Task: estimate the HSE06-D3//r²SCAN+rVV10 result for CH2F2 adsorbed on hydroxylated monoclinic HfO2(-111), with 2.3 terminal OH and 2.3 bridging OH per nm² (coverage 0.76 per nm², intact) (remark: not checked against measurements).
Answer: adsorption energy (negative if bound) -0.65 eV

Q: What does r²SCAN+rVV10//rev-vdW-DF2 give for HCHO on EtCp-precovered Ru(0001) (1.9 EtCp/nm²) (A = 1.59 nm²) (remark: the same calculation in rev-vdW-DF2 missed its lab check on clean surfaces)?
A: The adsorption energy (negative if bound) is -1.48 eV.

Q: What does r²SCAN+rVV10 give for MoF6 on the fluorinated rutile TiO2(110) surface carrying 5.2 terminal and 5.2 bridging F atoms per nm² (coverage 0.87 × 10¹⁴ cm⁻², molecular state) (remark: not checked against measurements; depends on the slab's thickness; the surface is metastable, as it has a lower form)?
A: The adsorption energy (negative if bound) is -0.34 eV.

Task: estimate the RPBE//rev-vdW-DF2 result for cyclo[CH(SiI3)CHCHCHCH] adsorbed on Co/Si-terminated CoSi(100) (remark: the same calculation in rev-vdW-DF2 missed its lab check).
Answer: adsorption energy (negative if bound) -0.28 eV and formation energy (against HI(g), SiH4(g), CH4(g) and H2(g)) 4.60 eV

Task: estimate the rev-vdW-DF2//r²SCAN+rVV10 result for CHF3 adsorbed on Si(100)-(2×1), with one NH2 and one H on each dimer, and every NH2 on the same side of the row (coverage 0.85 per nm², intact) (remark: not checked against measurements).
Answer: adsorption energy (negative if bound) -0.24 eV

Q: What does ωB97M-V//r²SCAN+rVV10 give for GeH4 adsorbed on amorphous Si3N4 (NH2: 4.3 nm⁻², NH: 4.3 nm⁻²) (coverage 0.86 × 10¹⁴ cm⁻², molecular state) (remark: not checked against measurements; one small patch, and a learned potential made the glass; the surface is metastable, as it has a lower form)?
A: The adsorption energy (negative if bound) is -0.39 eV.

Q: What does RPBE-D3//r²SCAN+rVV10 give for pyridine adsorbed on 4H-SiC(0001), with one OH on each top Si atom (coverage 1.02 × 10¹⁴ cm⁻², molecular state) (remark: not checked against measurements; an idealized termination)?
A: The adsorption energy (negative if bound) is -0.43 eV.

Task: estimate the r²SCAN+rVV10 result for F2 on an amorphous SiO2 film surface with [OH] = 4.1 nm⁻² (coverage 0.69 × 10¹⁴ cm⁻², molecular state) (remark: this method missed its lab check; one small patch, and a learned potential made the glass; the surface is metastable, as it has a lower form; at best metastable, as a reacted form is lower in r2SCAN+rVV10).
Answer: adsorption energy (negative if bound) -0.33 eV

Q: What does ωB97M-V//r²SCAN+rVV10 give for fluorinated α-Al2O3(0001) (15.3 bridging F/nm²) with adsorbed SiH2 (coverage 0.73 × 10¹⁴ cm⁻², molecular state) (remark: not checked against measurements; at best metastable, as a reacted form is lower in r2SCAN+rVV10)?
A: The adsorption energy (negative if bound) is -0.30 eV.

Q: What does rev-vdW-DF2 give for AlMe2(OiPr) adsorbed on bare Ir(111) (coverage 0.98 × 10¹⁴ cm⁻², molecular state) (remark: the same calculation in r2SCAN+rVV10 missed its lab check; partly dissociated, with a bond stretched by over 18%; counts from the monomer, though the vapour can be largely dimers)?
A: The adsorption energy (negative if bound) is -2.44 eV.

Task: estimate the ωB97M-V//r²SCAN+rVV10 result for adsorbed ZrCl4 on the Si0.5Ge0.5(100)-2×1 surface with singly Cl-terminated dimers (one Cl per dimer atom) (coverage 0.82 × 10¹⁴ cm⁻², molecular state) (remark: not checked against measurements; one random arrangement of the alloy).
Answer: adsorption energy (negative if bound) -0.41 eV

Task: estimate the r²SCAN+rVV10 result for AlCl3 on the fluorinated (001) surface of monoclinic ZrO2 carrying 7.5 bridging F atoms per nm² (coverage 0.93 × 10¹⁴ cm⁻², molecular state) (remark: not checked against measurements; counts from the monomer, though the vapour can be largely dimers).
Answer: adsorption energy (negative if bound) -2.31 eV